a zero-bias junction of w-Zn0.67Mg0.33O(0001) with N-terminated NbN(111) on both sides (8 cation planes thick, ordered alloy with zigzag chains of the rarer cation, rock-salt NbN strained to fit the film, abrupt single-domain model, at the interface that the polarization points away from) was studied in r2SCAN+rVV10 (remark: not checked against measurements; an electrode reconstructed), where its areal density of contacts from the film's O to the electrode's Nb equals 11.0 per nm², its shortest length of contacts from the film's O to the electrode's Nb equals 2.10 Å, its mean length of contacts from the film's O to the electrode's Nb equals 2.26 Å, its areal density of contacts from the film's Zn to the electrode's Nb equals 7.3 per nm², its shortest length of contacts from the film's Zn to the electrode's Nb equals 2.90 Å and its mean length of contacts from the film's Zn to the electrode's Nb equals 2.95 Å.